Calculated properties

## InAl2P3 [P3m1], (11-20) surface, slab thickness = 8.0 Å
DFT-LDA results
electron affinity: 4.36 eV

## BP, (110) film, about 8 Å thick
DFT-LDA results
electron affinity: 5.44 eV

## Rb2ClBr [P4/mmm], (110) surface, 11.6 Å film
DFT (PBE) results
electron affinity: 1.52 eV

## antifluorite dimagnesium silicide, (111) surface, slab thickness = 14.6 Å
DFT (PBE) results
electron affinity: 2.52 eV

## WMoSTe3 [Cm], 2D sheet, number of layers: 2
HSE06@PBE results
remark: doubtful
electron affinity: 4.01 eV

## delafossite LaCuO2, (11-20) surface, slab thickness = 7.6 Å
DFT (PBE) results
electron affinity: 1.53 eV

## w-boron nitride [P63mc], (11-20) surface, slab thickness = 5.1 Å
DFT (PBE) results
electron affinity: 2.64 eV
measured: BN (cubic, F-43m): electron affinity -0.3 eV

## ordered Mg0.25Zn0.75O [P3m1], (11-20) surface, slab thickness = 8.1 Å
PBEsol+D3(BJ) results
electron affinity: 4.30 eV